Relaxed structures from a DFT study of IrF adsorbed on Ir(111) precovered with 3.9 N per nm²

They can include metastable forms and reference structures, such as a clean host or a free molecule. Learned potentials proposed many of the starting structures, and made any amorphous part.

A slab (FIr97N4), relaxed in rev-vdW-DF2 with the first 64 atoms held:
102
Lattice="10.9144 0 0 -5.4572 9.4522 0 0 0 27.5" pbc="T T F"
Ir 1.364 0.788 6
Ir 4.093 0.788 6
Ir 6.822 0.788 6
Ir 9.55 0.788 6
Ir 0 3.151 6
Ir 2.729 3.151 6
Ir 5.457 3.151 6
Ir 8.186 3.151 6
Ir -1.364 5.514 6
Ir 1.364 5.514 6
Ir 4.093 5.514 6
Ir 6.822 5.514 6
Ir -2.729 7.877 6
Ir 0 7.877 6
Ir 2.729 7.877 6
Ir 5.457 7.877 6
Ir 0 0 8.228
Ir 2.729 0 8.228
Ir 5.457 0 8.228
Ir 8.186 0 8.228
Ir -1.364 2.363 8.228
Ir 1.364 2.363 8.228
Ir 4.093 2.363 8.228
Ir 6.822 2.363 8.228
Ir -2.729 4.726 8.228
Ir 0 4.726 8.228
Ir 2.729 4.726 8.228
Ir 5.457 4.726 8.228
Ir -4.093 7.089 8.228
Ir -1.364 7.089 8.228
Ir 1.364 7.089 8.228
Ir 4.093 7.089 8.228
Ir 0 1.575 10.456
Ir 2.729 1.575 10.456
Ir 5.457 1.575 10.456
Ir 8.186 1.575 10.456
Ir -1.364 3.938 10.456
Ir 1.364 3.938 10.456
Ir 4.093 3.938 10.456
Ir 6.822 3.938 10.456
Ir -2.729 6.301 10.456
Ir 0 6.301 10.456
Ir 2.729 6.301 10.456
Ir 5.457 6.301 10.456
Ir -4.093 8.665 10.456
Ir -1.364 8.665 10.456
Ir 1.364 8.665 10.456
Ir 4.093 8.665 10.456
Ir 1.364 0.788 12.684
Ir 4.093 0.788 12.684
Ir 6.822 0.788 12.684
Ir 9.55 0.788 12.684
Ir 0 3.151 12.684
Ir 2.729 3.151 12.684
Ir 5.457 3.151 12.684
Ir 8.186 3.151 12.684
Ir -1.364 5.514 12.684
Ir 1.364 5.514 12.684
Ir 4.093 5.514 12.684
Ir 6.822 5.514 12.684
Ir -2.729 7.877 12.684
Ir 0 7.877 12.684
Ir 2.729 7.877 12.684
Ir 5.457 7.877 12.684
Ir -2.725 4.726 14.838
Ir 4.091 7.086 14.848
Ir 2.749 0.015 14.912
Ir 5.456 0.002 14.891
Ir -1.355 2.371 14.906
Ir 1.374 2.365 14.86
Ir 4.09 2.362 14.852
Ir 6.829 2.369 14.916
Ir 0.001 4.729 14.911
Ir 2.738 4.71 14.924
Ir 5.462 4.726 14.916
Ir -1.355 7.078 14.907
Ir 1.375 7.089 14.895
Ir 6.819 7.081 14.896
Ir -5.44 9.446 14.922
Ir 2.732 9.434 14.883
Ir 8.197 1.507 17.075
Ir -1.35 3.942 17.135
Ir 4.131 3.946 17.143
Ir 6.825 3.926 17.146
Ir 2.71 6.267 17.147
Ir 5.475 6.301 17.133
Ir -4.03 8.651 17.064
Ir 2.737 1.526 17.228
Ir -0.052 1.557 17.151
Ir 5.526 1.567 17.15
Ir 1.333 3.997 17.161
Ir 0.056 6.312 17.178
Ir -2.74 6.352 17.159
Ir -1.372 8.62 17.181
Ir 1.346 8.709 17.176
Ir 4.095 8.717 17.154
N 1.276 2.418 18.281
N 4.2 2.397 18.299
N -2.718 4.746 18.264
N 4.096 7.098 18.252
Ir 0.033 7.883 19.103
F 0.015 7.873 20.971

A slab (FIr97N4), relaxed in rev-vdW-DF2 with the first 64 atoms held:
102
Lattice="10.9144 0 0 -5.4572 9.4522 0 0 0 27.5" pbc="T T F"
Ir 1.364 0.788 6
Ir 4.093 0.788 6
Ir 6.822 0.788 6
Ir 9.55 0.788 6
Ir 0 3.151 6
Ir 2.729 3.151 6
Ir 5.457 3.151 6
Ir 8.186 3.151 6
Ir -1.364 5.514 6
Ir 1.364 5.514 6
Ir 4.093 5.514 6
Ir 6.822 5.514 6
Ir -2.729 7.877 6
Ir 0 7.877 6
Ir 2.729 7.877 6
Ir 5.457 7.877 6
Ir 0 0 8.228
Ir 2.729 0 8.228
Ir 5.457 0 8.228
Ir 8.186 0 8.228
Ir -1.364 2.363 8.228
Ir 1.364 2.363 8.228
Ir 4.093 2.363 8.228
Ir 6.822 2.363 8.228
Ir -2.729 4.726 8.228
Ir 0 4.726 8.228
Ir 2.729 4.726 8.228
Ir 5.457 4.726 8.228
Ir -4.093 7.089 8.228
Ir -1.364 7.089 8.228
Ir 1.364 7.089 8.228
Ir 4.093 7.089 8.228
Ir 0 1.575 10.456
Ir 2.729 1.575 10.456
Ir 5.457 1.575 10.456
Ir 8.186 1.575 10.456
Ir -1.364 3.938 10.456
Ir 1.364 3.938 10.456
Ir 4.093 3.938 10.456
Ir 6.822 3.938 10.456
Ir -2.729 6.301 10.456
Ir 0 6.301 10.456
Ir 2.729 6.301 10.456
Ir 5.457 6.301 10.456
Ir -4.093 8.665 10.456
Ir -1.364 8.665 10.456
Ir 1.364 8.665 10.456
Ir 4.093 8.665 10.456
Ir 1.364 0.788 12.684
Ir 4.093 0.788 12.684
Ir 6.822 0.788 12.684
Ir 9.55 0.788 12.684
Ir 0 3.151 12.684
Ir 2.729 3.151 12.684
Ir 5.457 3.151 12.684
Ir 8.186 3.151 12.684
Ir -1.364 5.514 12.684
Ir 1.364 5.514 12.684
Ir 4.093 5.514 12.684
Ir 6.822 5.514 12.684
Ir -2.729 7.877 12.684
Ir 0 7.877 12.684
Ir 2.729 7.877 12.684
Ir 5.457 7.877 12.684
Ir 8.188 0.001 14.848
Ir 0.003 4.721 14.847
Ir -4.092 7.089 14.849
Ir 5.472 0.015 14.908
Ir -1.351 2.356 14.929
Ir 1.374 2.362 14.906
Ir 4.096 2.362 14.86
Ir 6.829 2.36 14.887
Ir 2.741 4.713 14.908
Ir 5.479 4.723 14.918
Ir 8.184 4.725 14.924
Ir -1.369 7.075 14.897
Ir 1.371 7.079 14.92
Ir 4.101 7.098 14.893
Ir -2.722 9.447 14.932
Ir 5.455 9.439 14.895
Ir 0.044 1.544 17.074
Ir 5.48 1.533 17.13
Ir 1.373 3.929 17.139
Ir 6.857 3.905 17.122
Ir -2.721 6.298 17.137
Ir 2.77 6.282 17.067
Ir -1.308 8.637 17.072
Ir 4.103 8.655 17.136
Ir 2.675 1.547 17.189
Ir 8.201 1.612 17.167
Ir -1.419 3.913 17.168
Ir 4.068 4.007 17.156
Ir -0.01 6.342 17.162
Ir 5.407 6.293 17.159
Ir 1.329 8.618 17.161
Ir -4.092 8.714 17.168
N 4.101 2.357 18.338
N -0.005 4.716 18.26
N -4.095 7.093 18.261
N 2.729 9.441 18.264
Ir 5.548 3.193 19.245
F 6.576 3.772 20.701

A slab (FIr97N4), relaxed in rev-vdW-DF2 with the first 64 atoms held:
102
Lattice="10.9144 0 0 -5.4572 9.4522 0 0 0 27.5" pbc="T T F"
Ir 1.364 0.788 6
Ir 4.093 0.788 6
Ir 6.822 0.788 6
Ir 9.55 0.788 6
Ir 0 3.151 6
Ir 2.729 3.151 6
Ir 5.457 3.151 6
Ir 8.186 3.151 6
Ir -1.364 5.514 6
Ir 1.364 5.514 6
Ir 4.093 5.514 6
Ir 6.822 5.514 6
Ir -2.729 7.877 6
Ir 0 7.877 6
Ir 2.729 7.877 6
Ir 5.457 7.877 6
Ir 0 0 8.228
Ir 2.729 0 8.228
Ir 5.457 0 8.228
Ir 8.186 0 8.228
Ir -1.364 2.363 8.228
Ir 1.364 2.363 8.228
Ir 4.093 2.363 8.228
Ir 6.822 2.363 8.228
Ir -2.729 4.726 8.228
Ir 0 4.726 8.228
Ir 2.729 4.726 8.228
Ir 5.457 4.726 8.228
Ir -4.093 7.089 8.228
Ir -1.364 7.089 8.228
Ir 1.364 7.089 8.228
Ir 4.093 7.089 8.228
Ir 0 1.575 10.456
Ir 2.729 1.575 10.456
Ir 5.457 1.575 10.456
Ir 8.186 1.575 10.456
Ir -1.364 3.938 10.456
Ir 1.364 3.938 10.456
Ir 4.093 3.938 10.456
Ir 6.822 3.938 10.456
Ir -2.729 6.301 10.456
Ir 0 6.301 10.456
Ir 2.729 6.301 10.456
Ir 5.457 6.301 10.456
Ir -4.093 8.665 10.456
Ir -1.364 8.665 10.456
Ir 1.364 8.665 10.456
Ir 4.093 8.665 10.456
Ir 1.364 0.788 12.684
Ir 4.093 0.788 12.684
Ir 6.822 0.788 12.684
Ir 9.55 0.788 12.684
Ir 0 3.151 12.684
Ir 2.729 3.151 12.684
Ir 5.457 3.151 12.684
Ir 8.186 3.151 12.684
Ir -1.364 5.514 12.684
Ir 1.364 5.514 12.684
Ir 4.093 5.514 12.684
Ir 6.822 5.514 12.684
Ir -2.729 7.877 12.684
Ir 0 7.877 12.684
Ir 2.729 7.877 12.684
Ir 5.457 7.877 12.684
Ir 5.452 0.005 14.906
Ir 8.198 0.007 14.902
Ir -1.362 2.357 14.908
Ir 1.363 2.361 14.856
Ir 4.093 2.356 14.905
Ir 6.824 2.365 14.869
Ir -2.734 4.742 14.927
Ir -0.002 4.722 14.898
Ir 2.743 4.717 14.907
Ir 5.474 4.742 14.926
Ir -4.09 7.091 14.864
Ir -1.368 7.09 14.858
Ir 1.367 7.09 14.903
Ir 4.099 7.093 14.861
Ir -5.447 9.441 14.916
Ir -2.732 9.443 14.911
Ir 5.394 1.536 17.136
Ir 8.255 1.543 17.141
Ir -1.366 3.93 17.064
Ir 4.122 3.928 17.063
Ir 6.836 3.967 17.11
Ir 1.373 8.685 17.055
Ir -0.027 1.544 17.151
Ir 2.766 1.544 17.151
Ir 1.375 3.976 17.159
Ir -2.701 6.253 17.229
Ir 0.062 6.265 17.166
Ir 2.686 6.263 17.157
Ir 5.449 6.25 17.237
Ir -4.08 8.671 17.161
Ir -1.316 8.697 17.154
Ir 4.062 8.704 17.156
N 1.369 2.353 18.264
N -1.235 7.14 18.312
N 3.979 7.147 18.306
N -4.085 7.19 18.347
Ir 6.814 2.345 18.99
F 6.824 2.333 20.86
